DFT results

With BEEF-vdW, we obtain for Ni3C (space group R-3c) (+2% uniaxial strain along [11-20]) a volume per atom of 10 Å3/atom.
With PBEsol, we obtain for BeCuAgGeS4 (space group I-4) (on the lattice of BeCuAgGeSe4) a min. optical phonon freq. at Γ (imag. as negative) of 62.13 cm^-1.
Calculations on SnMoSe$_4$ (space group Cm) with LDA yield a ΔH$_f$ of -0.3 eV per atom.
Calculations on BaBe2Sb2 (space group I4/mmm) with SCAN (remark: doubtful: it includes the strain energy of another functional's geometry) yield a ΔH$_f$ of -0.4 eV per atom.